DFT-LDA run on zinc-blende Si0.5Ge0.5 (110), film thickness: 9.8 Å, termination: H (remark: doubtful: it includes the strain energy of another functional's geometry) finished: surface formation energy with respect to the bulk and H2 molecules = 0.094 J m⁻²
r²SCAN run on diamond-cubic Ge (001) [Fd-3m], film thickness: 14.4 Å, termination: H (remark: doubtful: it includes the strain energy of another functional's geometry) finished: surface formation energy with respect to the bulk and H2 molecules = 0.626 J m⁻²
r²SCAN run on 2H-SiC (11-20), film thickness: 4.6 Å, termination: H finished: surface formation energy with respect to the bulk and H2 molecules = 0.015 J m⁻²
SevenNet-0 (machine-learned potential) run on hexagonal diamond Si (0001) [P63/mmc], film thickness: 15.9 Å, termination: H finished: surface formation energy with respect to the bulk and H2 molecules = -0.062 J m⁻²
GGA-PBEsol run on SnSi3 [P3m1], (11-20) surface, 8.0 Å film, hydrogen-capped finished: surface formation energy with respect to the bulk and H2 molecules = 0.134 J m⁻²
SevenNet-0 (machine-learned potential) run on SnSi2Ge3 (010) [Imm2], film thickness: 12.1 Å, termination: H finished: surface formation energy with respect to the bulk and H2 molecules = 0.063 J m⁻²
PBE+D3 run on ordered Sn0.5Ge0.25Si0.25 (11-20) [R3m], film thickness: 8.6 Å, termination: H finished: surface formation energy with respect to the bulk and H2 molecules = 0.443 J m⁻²
GGA-PBE run on GeSi2 (11-20) [P3m1], film thickness: 5.9 Å, termination: H finished: surface formation energy with respect to the bulk and H2 molecules = 0.186 J m⁻²